MS1 predicts that the (100) surface of NbPd (space group C2/m) (18.1 Å film) (remark: doubtful: it includes the strain energy of another functional's geometry) has a surface energy of 1.95 J/m².
MS0 gives the (100) surface of Zr4N5 (space group I4/m) (7.2 Å film) (remark: doubtful: it includes the strain energy of another functional's geometry) a surface energy of 1.40 J/m².
r2SCAN gives the (110) surface of TiVWMn (space group F-43m) (10.6 Å film) a surface energy of 2.82 J/m².
PBEsol predicts that the (11-20) surface of CsO3Cl (space group R3m) (12.7 Å film) has a surface energy of 0.14 J/m².